DFT results

Formula & Space group & expt. & Functional & Double refraction & Refraction index \\
\hline
monoclinic lead orthovanadate (Pb₃V₂O₈) & C2, No. 5 & - & HSE06, of the electrons alone, at long wavelengths & 0.135 & 2.103 \\
monoclinic BiScO₄ & P2/c, No. 13 & - & r²SCANh, of the electrons alone, at long wavelengths & 0.138 & 2.213 \\
triclinic AgV₂O₆ & P1̄, No. 2 & - & HSE06, on the structure from r²SCAN, of the electrons alone, at long wavelengths & 0.627 & 2.623 \\
ZnGa2GeN4 & Pmn21 & - & r²SCAN, of the electrons alone, at long wavelengths & 0.033 & 2.337 \\
CdGe2O5 & P-1 & - & r²SCAN, of the electrons alone, at long wavelengths & 0.060 & 1.971 \\
orthorhombic BaAu₂GeSe₄ & C222₁, No. 20 & - & r²SCAN, of the electrons alone, at long wavelengths & 0.380 & 2.829 \\
V3MoO6 & R3 & - & HSE06, on the structure from r²SCAN+U, of the electrons alone, at long wavelengths & 0.139 & 2.557 \\
La3In5O12 & Pm & - & r²SCANh, of the electrons alone, at long wavelengths & 0.024 & 2.077 \\
monoclinic Cd₂TeO₅ & C2/c, No. 15 & - & PBE0, of the electrons alone, at long wavelengths & 0.033 & 1.978 \\
hexagonal sodium peroxide (Na₂O₂) & P6̄2m, No. 189 & - & r²SCAN0, of the electrons alone, at long wavelengths & 0.168 & 1.493 \\
monoclinic magnesium chromate (MgCrO₄) & C2/m, No. 12 & - & HSE06, of the electrons alone, at long wavelengths & 0.044 & 1.782 \\
triclinic Bi₄Ta₂O₁₁ & P1̄, No. 2 & - & r²SCANh, of the electrons alone, at long wavelengths & 0.078 & 2.308 \\
BeAl2O4 & Pnma & size of the birefringence = 0.009 (chrysoberyl, single crystal, at 589 nm), refractive index = 1.748 (chrysoberyl, natural mineral) & r²SCAN, of the electrons alone, at long wavelengths & 0.007 & 1.729 \\
AgZn2InS4 & I-4 & - & HSE06, of the electrons alone, at long wavelengths & 0.005 & 2.342 \\
Mg2CdS3 & Fdd2 & - & r²SCAN, of the electrons alone, at long wavelengths & 0.003 & 2.061 \\
orthorhombic BaZnGeSe₄ & Ama2, No. 40 & - & r²SCAN, of the electrons alone, at long wavelengths & 0.251 & 2.346 \\
trigonal Ag₂InGaO₄ & P3̄m1, No. 164 & - & r²SCANh, of the electrons alone, at long wavelengths & 0.081 & 2.233 \\
monoclinic Ag₂ZnSiO₄ & Pc, No. 7 & - & r²SCANh, of the electrons alone, at long wavelengths & 0.013 & 1.928 \\
monoclinic Al₂Si₂O₇ & C2/c, No. 15 & Al2Si2O7 (high-pressure phase): refractive index = 1.757 (at 589 nm, mean index, synthesised above about 100 kbar, possible OH content) & r²SCAN, of the electrons alone, at long wavelengths & 0.014 & 1.646 \\
orthorhombic Zn₂TaN₃ & Cmc2₁, No. 36 & - & HSE06, of the electrons alone, at long wavelengths & 0.057 & 2.416 \\
monoclinic Hf₃TiSn₄O₁₂ & Pm, No. 6 & - & r²SCANh, of the electrons alone, at long wavelengths & 0.122 & 2.293 \\
YAgF4 & P4/mmm & - & PBE0, of the electrons alone, at long wavelengths & 0.004 & 1.557 \\
rhombohedral magnesium zirconate (MgZrO₃) & R3̄, No. 148 & - & HSE06, of the electrons alone, at long wavelengths & 0.138 & 1.918 \\
monoclinic Na₂Ca₃I₈ & C2/m, No. 12 & - & HSE06, of the electrons alone, at long wavelengths & 0.044 & 1.760 \\
RhBO3 & R-3c & - & PBE0, of the electrons alone, at long wavelengths & 0.087 & 2.275 \\
DyOF & R-3m & - & r²SCANh, of the electrons alone, at long wavelengths & 0.057 & 1.774 \\
cubic tribarium tungstate (Ba₃WO₆) & Fm3̄m, No. 225 & - & r²SCANh, of the electrons alone, at long wavelengths & 0.000 & 2.002 \\
chalcopyrite CuAlS2 & I-42d & refractive index = 2.4 (chalcopyrite) & HSE06, of the electrons alone, at long wavelengths & 0.021 & 2.330 \\
olivine magnesium orthosilicate & - & size of the birefringence = 0.035 (forsterite, at 589 nm, gamma minus alpha), refractive index = 1.65 (orthorhombic, at 589 nm) & HSE06, of the electrons alone, at long wavelengths & 0.032 & 1.637 \\
monoclinic SrSn(AsO₄)₂ & C2/m, No. 12 & - & HSE06, of the electrons alone, at long wavelengths & 0.029 & 1.702 \\
triclinic Sr₁₄Nb₆O₂₉ & P1, No. 1 & - & HSE06, of the electrons alone, at long wavelengths & 0.031 & 1.866 \\
trigonal Ba₈Ti₃Nb₄O₂₄ & P3m1, No. 156 & - & r²SCANh, of the electrons alone, at long wavelengths & 0.063 & 2.144 \\